When the elementary step HCOOH* → HCOO* + H* on the Ru(0001) surface precovered by 1.9 chd nm⁻² (1.59 nm² cell, chd: 1,3-cyclohexadiene) is calculated with rev-vdW-DF2, the O-H distance in the transition state (breaking bond) is 1.34 Å, the magnitude of the transition state's imaginary frequency (rigid slab) is 1048 cm-1, the net Bader charge on the adsorbate in the transition state is -0.42 e and the zero-point correction to the forward barrier is -0.17 eV.